H-transfer step from adsorbed CH3CH2C(O)CCHC to the Mo(110) surface, CH3CH2C(O)CCHC* → CH3CHC(O)CCHC* + H* / r2SCAN+rVV10//rev-vdW-DF2 (remark: the same calculation in rev-vdW-DF2 missed its lab check) / activation energy from the adsorbed reactant: 0.71 eV
bond scission step Si(CH$_3$)(OC(CH$_3$)(CHC(CH$_3$)(O)))(a) → SiOC(CH$_3$)(CHC(CH$_3$)(O))(a) + CH$_3$(a) on the Ru(0001) facet / optB88-vdW//rev-vdW-DF2 (remark: the same calculation in rev-vdW-DF2 missed its lab check) / activation energy from the adsorbed reactant: 1.47 eV